Calculated properties

[rev-vdW-DF2//r²SCAN+rVV10] α-quartz SiO2(0001), geminal silanol coverage 9.7 nm⁻², reaction O-H* + AlMe3 → O-AlMe2* + CH4 (first ligand exchange), 1.44 nm² supercell (remark: r2SCAN+rVV10 missed its lab check on barriers): ΔE‡ (from the adsorbed state) = 0.52 eV, ETS relative to separated reactants = -0.32 eV, ΔE‡_rev (adsorbed products) = 1.74 eV, energetic span of the reaction path, desorption included (largest rise from any state to a later one) = 0.52 eV